With r2SCAN, we obtain for Pb3ZnSTe2Se (space group Pm) (-1.2% uniaxial strain along [001]) an energy relative to the unstrained cell of 0.377 meV/atom and a uniaxial stress, positive in tension of -0.322 GPa.
With HSE06, we obtain for intermetallic LaAuGa6 (space group #123) ((100) in-plane biaxial strain of -2%) (remark: doubtful) an energy relative to the unstrained cell of 7.314 meV/atom.
With PBEsol, we obtain for C3GeSi4 (space group #215) ((001) in-plane biaxial strain of +1.5%) an energy relative to the unstrained cell of 5.025 meV/atom and a mean in-plane stress, positive in tension of 4.239 GPa.
Calculations on wolframite InO4Ta (space group #13) (uniaxial strain ∥ [010]: +0.5%) with r2SCAN yield an energy relative to the unstrained cell of 0.160 meV/atom and a uniaxial stress, positive in tension of 0.847 GPa.
With MS1, we obtain for wurtzite SiGe (space group P63mc) (+2.4% biaxial strain in the (0001) plane) an energy relative to the unstrained cell of 16.21 meV/atom and a mean in-plane stress, positive in tension of 4.941 GPa.
Calculations on BiO8SbV2 (space group #3) ((100) in-plane biaxial strain of +3%) with LDA yield an energy relative to the unstrained cell of 7.772 meV/atom and a mean in-plane stress, positive in tension of 2.754 GPa.
With PBEsol, we obtain for rock-salt CdS (space group #225) ((001) in-plane biaxial strain of +2%) an energy relative to the unstrained cell of 6.691 meV/atom and a mean in-plane stress, positive in tension of 2.721 GPa.
Calculations on intermetallic TiCu2Al (space group #225) ((001) in-plane biaxial strain of -0.8%) with PET-OMat-S (machine-learned potential) yield an energy relative to the unstrained cell of 0.623 meV/atom and a mean in-plane stress, positive in tension of -0.901 GPa.
Calculations on Cu2S3Si (space group #36) ((010) in-plane biaxial strain of +1.5%) with PBEsol yield an energy relative to the unstrained cell of 3.917 meV/atom and a mean in-plane stress, positive in tension of 2.430 GPa.
With MACE-MPA-0 (machine-learned potential), we obtain for intermetallic Nb3Au2 (space group #139) (+2.4% biaxial strain in (001), no Poisson relaxation) an energy relative to the unstrained cell of 24.08 meV/atom and a mean in-plane stress, positive in tension of 8.120 GPa.
With PBEsol, we obtain for 9R-BaO3Si ((11-20) in-plane biaxial strain of +2.4%) an energy relative to the unstrained cell of 13.69 meV/atom and a mean in-plane stress, positive in tension of 7.482 GPa.
Calculations on As2Nb5P4Ta (space group #44) ((001) in-plane biaxial strain of -2%) with PET-OMAD-S (machine-learned potential) yield an energy relative to the unstrained cell of 12.52 meV/atom and a mean in-plane stress, positive in tension of -6.279 GPa.